DFT results

one F atom replacing one O atom in amorphous Ga-Zn oxide (Ga:Zn atomic ratio 1:1), charge -1, as a fluoride ion, with two electrons trapped near it, with F bonded to Ga at 2.03 Å, Zn at 2.12 Å, Zn at 2.19 Å, Zn at 2.41 Å | r2SCAN meta-GGA (remark: a learned potential made the glass; in a larger cell the conduction band may take its electrons) | largest harmonic vibrational wavenumber with only the defect atoms free to move: 325 1/cm | net charge on that F (Bader partitioning): -0.81 e
low-density a-InGaZnO$_{4}$ (ρ = 5.24 g/cm³), O atom (of a hydroxyl; neighbours Zn at 1.91 Å (which has 4 O), Zn at 2.03 Å (4 O); H at 1.005 Å; 1.0 Å from the defect) at interstitial H (charge -1; as a hydroxyl; nearest metals Zn at 2.4 Å, Zn at 2.4 Å, Ga at 2.6 Å, In at 2.9 Å and In at 3.5 Å) | r2SCAN meta-GGA (remark: such values missed their lab check; a learned potential made the glass; it may ionize in a larger cell; metals trap two of the electrons, and in HSE06 such forms are almost never as stable as charge +1) | ¹⁷O quadrupolar coupling constant C_Q: 4.63 MHz | asymmetry η$_{Q}$ of the quadrupole coupling tensor: 0.65
subsurface interstitial H under the Al/Sc-terminated Al3Sc(111) surface, the most weakly bound atom of an adsorbed layer of 10.3 H atoms/nm² (9 per cell), with the others left on the surface, most stable site 2.15 to 4.3 Å deep | RPBE on rescaled rev-vdW-DF2 geometries (remark: the same calculation in rev-vdW-DF2 missed its lab check on pure metals) | energy relative to the H adatom: 0.69 eV
4H-carborundum (P6$_{3}$mc, no. 186), vacancy-assisted diffusion of substitutional S on Si sites, path: the lowest for long-range travel within one plane, charge -2 | GGA-PBEsol (remark: a rival form or path lies close; not checked against measurements) | migration volume (positive if pressure raises the barrier): 1.5 Å^3 | dE_m/dε for in-plane biaxial strain, (001) plane (ε > 0 in tension): -72 meV/% | minimum strain derivative of the migration barrier over orientations, uniaxial stress along [100] (tensile strain positive): -76 meV/% | max. dE_m/dε over orientations (uniaxial stress ∥ [100], tensile ε > 0): 46 meV/%
dissociative electron capture by gaseous YCl$_{2}$I to give YCl$_{2}$⁻ and atomic iodine | CCSD(T)//ωB97X-D3(BJ) (remark: not checked against measurements) | thermochemical reaction threshold ΔE(0 K): 2.18 eV
zircon (ZrSiO$_{4}$), N$_{\mathrm{O}}$ defect, charge 0, spin 1/2, about Cs symmetry, nucleus: O with 1 Si at 1.63 Å and 2 Zr at 2.13 to 2.29 Å, 2.86 Å from the atom with the most spin, mean of 2 alike | r2SCAN on HSE06 geometries | C$_{Q}$(¹⁷O): -2.63 MHz | atomic spin population (Voronoi partitioning): 0.009 electrons
methylated a-SiO$_{2}$ (SiOCH model) with 2.8 Si-CH$_{3}$ and 1.4 OH per nm², reaction O-H* + Ir(acac)3 → O-Ir(acac)2* + Hacac (Ir(acac)3 = tris(acetylacetonato)iridium) at a full inhibitor layer of (dimethylamino)trimethylsilane (bound by SiMe3(NMe2) + H* → SiC3H9* + C2H7N; 0.7 per nm²), 1.45 nm² surface unit cell, gas-phase pressure of 10 Pa | transition-state theory on HSE06-D3(BJ)//r2SCAN+rVV10 (remark: not checked against measurements; crowded by its periodic images; one patch of a glass that a learned potential made; the product can fall back, so it assumes a further step that takes 1 s; the slab may have a lower form; with estimated vibrations) | log10 of the net turnover frequency in s⁻¹ at 150 °C, neglecting competing reactions: -25.3 | log10 of the net turnover frequency in s⁻¹ at 250 °C, neglecting competing reactions: -21.9 | log10 of the net turnover frequency in s⁻¹ at 350 °C, neglecting competing reactions: -18.4
Mo(110), with half a layer of O in threefold hollows (2×1), C atom (bonded to H and 2 N; C-N 1.33 Å) of intact adsorbed 1,2,4-triazole, coverage 0.89 per nm² | RPBE ΔSCF on r2SCAN+rVV10 geometries (remark: not checked against measurements) | core-level C 1s binding-energy shift (relative to C bonded to H and 2 N in gaseous triazole, 1.32 and 1.34 Å from its heavy neighbours, after adding the adsorbate-free surface's work function): -1.58 eV
bromellite (beryllia), N$_{\mathrm{O}}$ defect | DD-RSH-CAM (remark: this method missed its lab check on levels) | zero-phonon transition energy for electron capture by the q = 0 defect: 7.44 eV | Franck–Condon shift for electron capture at charge 0: 1.87 eV | average phonon energy for electron capture in charge state 0: 102 meV | lower bound on the Huang–Rhys factor S for electron capture in charge state 0: 18.4 | classical CC-diagram barrier to nonradiative electron trapping by a defect of charge 0: 4.16 eV | emission peak energy for radiative electron capture in charge state 0: 5.57 eV
solid Pd(C9H5F5NO)2 (C9H5F5NO has SMILES [O-]C(=Cc1ccccn1)C(F)(F)C(F)(F)F), molecular crystal, space group P21/c, 2 formula units per primitive cell | rev-vdW-DF2 | mean r(Pd–O): 2.000 Å | mean r(Pd–N): 2.047 Å | intermolecular d$_{min}$(C···H): 2.67 Å | intermolecular d$_{min}$(F···H): 2.38 Å | shortest intermolecular C···C distance: 3.30 Å | intermolecular d$_{min}$(Pd···C): 3.26 Å
(Ca, Ge)-codoped w-AlN with Ca on 16.7% and Ge on 16.7% of cation sites, zero stress, one Al$_{32}$Ca$_{8}$Ge$_{8}$N$_{48}$ special quasirandom structure (SQS) | r2SCAN meta-GGA | basal-plane static dielectric constant at fixed strain: 9.23 | ε$_{zz}$ (static, z ∥ c) at constant strain: 10.57
O interstitial in amorphous In-Ga-Zn-O (In:Ga:Zn = 5:1:6), mean over sites, E$_{F}$ = E$_{CBM}$, vs. ½O$_{2}$ | DD-PBE0 (remark: a learned potential made the glass; not checked against measurements, and a related check on crystals missed) | energy required to form the defect in charge state 0: 0.79 eV | energy required to form the defect in charge state -2: -1.24 eV
zinc-blende gallium(III) phosphide, H$_{\mathrm{i}}$-Zn$_{\mathrm{Ga}}$, charge 0, C3v symmetry, local vibrational mode: the highest of 4, mainly a stretch of P-H | r2SCAN meta-GGA | ω$_{harm}$: 2446 1/cm | ω$_{harm}$ (64-site cell, 1 k-point): 2459 1/cm | harmonic vibrational frequency of the deuterated defect (H → D): 1753 1/cm
β-Si3N4(0001) with 6.0 NH2 and 6.0 NH per nm², band of the rock of CH3 bonded to Si (the 2nd highest in wavenumber of 3 such; one mode per cell) at the reacting site after the step N-H* + SiMe3Cl → N-SiMe2Cl* + CH4, 1.5 nm² cell | HSE06-D3(BJ) (remark: such values missed their lab check in r2SCAN+rVV10; the product may have lower forms) | harmonic vibrational wavenumber ν̃: 767 1/cm
α-AlF$_{3}$(11$\bar{2}$0) slab, reaction Al* + 3 F* + HCl(g) → Al vacancy + AlF2Cl(g) + HF(g) at a top Al atom (originally bonded to 5 F), 1.39 nm² slab cell | ωB97M-V//r2SCAN+rVV10 (remark: r2SCAN+rVV10 missed its lab check on which materials etch) | ΔE$_{overall}$ per atom removed: 4.27 eV
cubic tantalum metal (Ta) (Im$\bar{3}$m, no. 229), Ta-site Ag at the energy barrier top for 1/2[1$\bar{1}$1] shear on (110) | r2SCAN meta-GGA (remark: not checked against measurements) | E$_{seg}$ at the site nearest the fault plane, negative for binding: 0.033 eV | change in fault energy per 1% of sites, estimated for a dilute random solid solution: 7.6 mJ/m²